Simulation summary

## VMo5Ge2 (space group P-4m2)
r2SCAN+D3(BJ) results
DOS near EF (about ±0.4 eV): 0.485 states/eV per atom

## Co2Zr3Si4 (space group C2/m), Mo substituting for Zr (13-fold site), 1 in 9
r2SCAN meta-GGA results
DOS near EF (about ±0.4 eV): 0.564 states/eV per atom

## CaTiNbIr2 (space group I-4m2)
DFT-LDA results
DOS near EF (about ±0.4 eV): 0.653 states/eV per atom

## tetragonal La2Pd2PAsO2 (space group P4mm), neutral arsenic on the phosphorus site, cell size N_atoms = 32
optB86b-vdW results
DOS near EF (about ±0.4 eV): 0.412 states/eV per atom

## orthorhombic TaMn5 (space group Cmmm)
r2SCAN meta-GGA results
remark: doubtful
DOS near EF (about ±0.4 eV): 0.660 states/eV per atom
spin polarisation in the vicinity of the Fermi level: 77.78 %
largest atomic spin magnetic moment: 3.686 μB

## TaMoRuCo5 (space group Amm2)
DFT (PBEsol) results
DOS near EF (about ±0.4 eV): 0.969 states/eV per atom

## triclinic RhCo5Ni4 (space group P1), copper on the nickel site (site 2 of 4), substituted fraction x = 1/12
HSEsol results
DOS near EF (about ±0.4 eV): 0.308 states/eV per atom
spin polarisation in the vicinity of the Fermi level: -37.54 %
total magnetic moment per cell: 42.05 μB
largest atomic spin magnetic moment: 2.274 μB

## hexagonal Ti3ZnN (space group P63/mmc), oxygen on the nitrogen site, substituted fraction x = 1/6
r2SCAN meta-GGA results
DOS near EF (about ±0.4 eV): 0.431 states/eV per atom

## orthorhombic V4ZnAlC2 (space group Amm2)
DFT-LDA results
DOS near EF (about ±0.4 eV): 0.586 states/eV per atom

## hexagonal U3Ru2RhSn3 (space group P-6)
OFR2 results
DOS near EF (about ±0.4 eV): 1.305 states/eV per atom
spin polarisation in the vicinity of the Fermi level: 60.29 %
largest atomic spin magnetic moment: 1.762 μB

## CaIrAu (space group Imma)
r2SCAN+rVV10 results
DOS near EF (about ±0.4 eV): 0.619 states/eV per atom

## Pd2In3 (space group P-3m1), Pt substituting for Pd, 1 in 12
SG4 results
DOS near EF (about ±0.4 eV): 0.282 states/eV per atom

## YRhAl4Ge2 (space group R-3m)
HSE12s results
DOS near EF (about ±0.4 eV): 0.209 states/eV per atom

## SnPtS2Te2 (space group Imm2)
optB88-vdW results
DOS near EF (about ±0.4 eV): 0.193 states/eV per atom

## rhombohedral HfAs (space group R3m)
DFT (PBEsol) results
DOS near EF (about ±0.4 eV): 0.281 states/eV per atom

## Zr3CuAl3Si2 (space group P31m), neutral Zr-on-Cu antisite, 54-atom cell
r2SCAN+SOC results
DOS near EF (about ±0.4 eV): 0.473 states/eV per atom